Computed values

At the DFT-HSE06 level, half-Heusler NiTiSb shows a density of states within about 0.2 eV of the Fermi level of 0.606 states/eV per atom and a mean Fermi velocity of 4.310 10⁵ m/s.
At the DFT-HSE06 level, a (100) film of Pd4Au4Ag (about 8 Å thick (on the ordered crystal's own axes), with Cu for the outermost Au) shows a density of states within about 0.2 eV of the Fermi level of 0.443 states/eV per atom.
According to r²SCAN+SOC, the (112̄0) surface of trigonal Ru-Ir-Pd compound RuIrPd (space group P3m1) (4.1 Å film) has a density of states within about 0.2 eV of the Fermi level of 1.385 states/eV per atom.
At the vdW-DF3-opt1 level, monoclinic Rb₄Hg₂O (rubidium mercury oxide) (space group C2/m) shows a density of states within about 0.2 eV of the Fermi level of 0.381 states/eV per atom.